Calculated properties

formula, system, theory, remark, result
substitutional Si impurity at a lattice site 2.4 Å beneath the (111) surface of Al, -, rev-vdW-DF2, -, Δz of Si from the topmost clean-surface atoms (positive outward) -2.46 angstrom; distance of Si from the ideal lattice position 0.07 angstrom; shortest Si–Al distance 2.77 angstrom; atoms-in-molecules (AIM) charge of silicon -1.28 e; maximum relaxation distance of any host atom 0.08 angstrom
subsurface interstitial Si under the Rh(111) surface, "1.8 Si atoms/nm², most stable site 2.15 to 4.3 Å deep", rev-vdW-DF2, "metastable, as a structure with a displaced host atom lies lower", Δz of Si from the topmost clean-surface atoms (positive outward) -3.11 angstrom; shortest Si–Rh distance 2.20 angstrom; atoms-in-molecules (AIM) charge of silicon 1.78 e
Si in place of one Co atom 1.9 Å below the ferromagnetic Co(0001) surface, -, rev-vdW-DF2, -, Δz of Si from the topmost clean-surface atoms (positive outward) -1.97 angstrom; distance of Si from the ideal lattice position 0.03 angstrom; shortest Si–Co distance 2.44 angstrom; atoms-in-molecules (AIM) charge of silicon 0.27 e; change in the slab's magnetic moment -3.6 μB; maximum relaxation distance of any host atom 0.02 angstrom
Si in place of one Ni atom 0.5 Å below the Ni/Si-terminated NiSi(111) surface, axes b < a < c, rev-vdW-DF2, a host atom moved far off its site, Δz of Si from the topmost clean-surface atoms (positive outward) -0.53 angstrom; distance of Si from the ideal lattice position 0.14 angstrom; shortest Si–Ni distance 2.40 angstrom; interatomic distance between Si and the closest other Si 2.46 angstrom; atoms-in-molecules (AIM) charge of silicon 0.12 e; maximum relaxation distance of any host atom 1.28 angstrom
Si_Cu in the outermost atomic layer of Cu(100), -, rev-vdW-DF2, -, Δz of Si from the topmost clean-surface atoms (positive outward) 0.01 angstrom; distance of Si from the ideal lattice position 0.01 angstrom; shortest Si–Cu distance 2.51 angstrom; atoms-in-molecules (AIM) charge of silicon 0.06 e; maximum relaxation distance of any host atom 0.08 angstrom
single Si_Ru defect in the first atomic layer of Al/Ru-terminated RuAl(110), -, rev-vdW-DF2, -, Δz of Si from the topmost clean-surface atoms (positive outward) -0.12 angstrom; distance of Si from the ideal lattice position 0.11 angstrom; shortest Si–Al distance 2.63 angstrom; shortest Si–Ru distance 2.79 angstrom; atoms-in-molecules (AIM) charge of silicon -0.80 e; maximum relaxation distance of any host atom 0.21 angstrom
Si in place of one Ni atom 3.8 Å below the Ni-terminated δ-Ni2Si(100) surface, "axes b < a < c, Si relaxes off the site", rev-vdW-DF2, "run without spin, though it may be magnetic; a host atom moved far off its site", Δz of Si from the topmost clean-surface atoms (positive outward) -1.84 angstrom; distance of Si from the ideal lattice position 1.95 angstrom; shortest Si–Ni distance 2.24 angstrom; interatomic distance between Si and the closest other Si 2.47 angstrom; atoms-in-molecules (AIM) charge of silicon 0.51 e; maximum relaxation distance of any host atom 1.21 angstrom
interstitial silicon impurity just beneath the (111) face of molybdenum, "1.9 Si atoms/nm², most stable site 2.15 to 4.3 Å deep", rev-vdW-DF2, -, Δz of Si from the topmost clean-surface atoms (positive outward) -4.21 angstrom; shortest Si–Mo distance 2.20 angstrom; atoms-in-molecules (AIM) charge of silicon -0.09 e
Si in place of one Co atom 4.3 Å below the Co/Si-terminated CoSi(100) surface, -, rev-vdW-DF2, -, Δz of Si from the topmost clean-surface atoms (positive outward) -4.31 angstrom; distance of Si from the ideal lattice position 0.04 angstrom; interatomic distance between Si and the closest other Si 2.46 angstrom; shortest Si–Co distance 2.50 angstrom; atoms-in-molecules (AIM) charge of silicon 0.22 e; maximum relaxation distance of any host atom 0.21 angstrom